DFT results

PET-MAD-S 1.6 (machine-learned potential) predicts that B2PAs in #122 (-0.8% uniaxial deformation along [001]) has a total energy per atom referenced to zero strain of 0.669 meV/atom and a uniaxial stress (tension positive) of -2.078 GPa.

PET-OMat-S (machine-learned potential) predicts that Hf9Ta2NbO3 in P-3m1 (-2.25% uniaxial strain along [0001], other dimensions held) has a total energy per atom referenced to zero strain of 8.026 meV/atom and a uniaxial stress (tension positive) of -6.579 GPa.